We ran PET-OMAD-S (machine-learned potential) on Li₄SrSe₂I₂ (P4/mmm) (+1% strain applied along the [110] axis) and found that its E_strained − E_unstrained is 0.334 meV atom⁻¹ and its axial stress under uniaxial loading (tensile positive) is 0.414 GPa.

We ran DFT-PBE on CsTlAs2F12 (P-1) (-2.4% biaxial strain in the (001) plane) and found that its E_strained − E_unstrained is 2.182 meV atom⁻¹ and its average in-plane stress (tensile positive) is -0.498 GPa.

When W2MoO9 (Cmmm) (+1.6% biaxial strain in the (100) plane, other dimensions held) is calculated with DFT-PBE (remark: doubtful), the E_strained − E_unstrained is 10.63 meV atom⁻¹.

When ZnO (shear strain of +5.4% between the [0001] and [112̄0] directions) is calculated with DFT (r2SCAN) (remark: doubtful: it includes the strain energy of another functional's geometry), the E_strained − E_unstrained is 4.429 meV atom⁻¹.

We ran PET-OMat-S (machine-learned potential) on MgLa₂Ge₂ (P4/mbm) (-2% strain applied along the [110] axis) and found that its E_strained − E_unstrained is 2.636 meV atom⁻¹ and its axial stress under uniaxial loading (tensile positive) is -1.579 GPa.

We ran SevenNet-0 (machine-learned potential) on Ag₂CuSn (Pm) (+2.4% biaxial (001) strain at constant perpendicular cell length) and found that its E_strained − E_unstrained is 10.44 meV atom⁻¹ and its average in-plane stress (tensile positive) is 3.614 GPa.

We ran PET-OMat-S (machine-learned potential) on Fe₂CoNi (P4/mmm) (+1% biaxial (100) strain at constant perpendicular cell length) and found that its E_strained − E_unstrained is 2.417 meV atom⁻¹ and its average in-plane stress (tensile positive) is 3.369 GPa.

When Pt₂GeSi (Pmc2₁) (+1.5% (001) biaxial strain) is calculated with MACE-MPA-0 (machine-learned potential), the E_strained − E_unstrained is 4.703 meV atom⁻¹ and the average in-plane stress (tensile positive) is 3.077 GPa.

When Ga₆N₅P (P3m1) (+1% (0001) biaxial strain) is calculated with GFN1-xTB (tight binding), the E_strained − E_unstrained is 1.540 meV atom⁻¹ and the average in-plane stress (tensile positive) is 1.673 GPa.

When Mg₂CdZnSe₄ (Pm) (+2% strain applied along the [100] axis) is calculated with PET-MAD-S 1.6 (machine-learned potential), the E_strained − E_unstrained is 2.184 meV atom⁻¹ and the axial stress under uniaxial loading (tensile positive) is 1.363 GPa.

We ran DFT-PBEsol on TiMoN₂O₂ (C2/m) (+1% (010) biaxial strain) and found that its E_strained − E_unstrained is 2.585 meV atom⁻¹ and its average in-plane stress (tensile positive) is 3.528 GPa.

When LuYNi₄Si₄ (C2/m) (-1.5% (001) biaxial strain) is calculated with SevenNet-l3i5 (machine-learned potential), the E_strained − E_unstrained is 5.316 meV atom⁻¹ and the average in-plane stress (tensile positive) is -3.936 GPa.